Calculated properties

compound & space group & theory & remark & result \\
\hline
orthorhombic Ca$_{2}$MnB$_{10}$ & #55 & r²SCAN & - & resistivity times mean free path along worst axis 212 ×10⁻¹⁶ Ω m² \\
tetragonal BaSn$_{2}$Ge$_{2}$ & #139 & r²SCAN & elastically unstable & elastic constant (C11) 56.4 GPa; elastic constant (C12) 40.9 GPa; elastic constant (C13) 37.7 GPa; elastic constant (C33) 60.0 GPa; elastic constant (C44) -5.3 GPa; elastic constant (C66) 1.7 GPa \\